W2TaSi3 (space group Cm) was studied in r2SCAN meta-GGA, where its average Ta-site bond length (10 nearest neighbors) equals 2.765 Å.
Within GGA-PBEsol, ordered TaGe0.5Si1.5 (space group C2, no. 5) is found to have an average Ta-site bond length (10 nearest neighbors) of 2.728 Å.